| Formula | Space group | Method | Formation energy from the elements [eV/atom] |
|---|---|---|---|
| tetragonal Bi2 Cu2 O4 Sc1 Te2 | No. 139 | r²SCAN+rVV10 | -1.43 |
| rhombohedral Li1 Se8 Sr4 Tm3 | No. 166 | r²SCAN+rVV10 | -2.15 |
| La3Au8Al3 | C2/m | DFT-r2SCAN | -0.79 |
| hexagonal Nb1 P1 V1 | No. 189 | DFT-r2SCAN | -0.96 |
| hexagonal Al3 Cu2 Hf3 Rh1 | No. 189 | DFT-r2SCAN | -0.62 |
| orthorhombic Hg1 K1 S3 Y1 | No. 63 | r²SCAN+rVV10 | -1.48 |
| Sc2IrAu | P4/mmm | DFT-r2SCAN | -0.98 |
| Cu3Pd3S8 | R-3m | DFT-r2SCAN | -0.29 |